DFT results

crystal, space group, system, functional, result
rhombohedral RbInS2, "R-3m, no. 166", -, DFT (PBEsol), hole mass (harmonic mean over directions) 0.657 m_e
tetragonal NaAu3ZrTe4, "P-42m, no. 111", -, DFT (LDA), hole mass (harmonic mean over directions) 0.562 m_e
La3Au3Sb2AsH3, R3, -, TASK, hole mass (harmonic mean over directions) 0.164 m_e
monoclinic WO3, P21/c, +4.5% shear strain between [010] and [001], DFT (PBEsol), hole mass (harmonic mean over directions) 1.763 m_e; energy relative to the unstrained cell 4.605 meV/atom; shear stress 2.467 GPa